Simulation summary

Compound  Space group  System  Method  Remark  Formation energy per atom [eV atom⁻¹]  lab value
monoclinic CuAl2S3I  Cm  -  r²SCAN  -  -1.00  -
hexagonal ZnPbSn4N2  P-6m2  -  rVV10  -  0.28  -
orthorhombic Sr2SnAs2  Immm  -  HSE  doubtful: it includes the strain energy of another functional's geometry  -0.87  -
La6AsP4Bi  C2/m  -  GGA-PBEsol  -  -1.44  -
orthorhombic ZrSnO4  Pmm2  -  HSE  -  -2.65  -
trigonal ZrSi3CGe3  P3m1  -  GGA-PBEsol  -  0.01  -
tetragonal Cd4ZnSe5  I-4  -  DFT-LDA  doubtful: it includes the strain energy of another functional's geometry  -0.54  -
Zr6GaAl  P-6m2  -  vdW-DF-C09  doubtful: it includes the strain energy of another functional's geometry  -0.31  -
SrYKSe3  Cmcm  -  r²SCAN  doubtful: the cell's symmetry or starting geometry may have kept it from a lower structure  -1.85  -
cubic Ir2TiGa  Fm-3m  -  DFT-LDA  -  -0.69  -
tetragonal Zr2VAg  P4/mmm  -  MACE-MPA-0 (machine-learned potential)  -  0.01  -
hexagonal LiO  P6_3/mmc  started as wurtzite  RPA@r2SCAN  -  -1.05  Li2O2 (hexagonal, P63/mmc): formation enthalpy -636 kJ/mol
Sc3O  R-3c  -  HSE  doubtful: it includes the strain energy of another functional's geometry  -1.52  -
orthorhombic SrGe2Se3  Immm  -  revTPSS  -  -0.82  -
trigonal SnRe2S5Te  P3m1  -  r2SCAN+D3(BJ)  -  -0.21  -
Pb3Hg2Te5  R-3m  -  PET-MAD-S 1.6 (machine-learned potential)  -  -0.33  -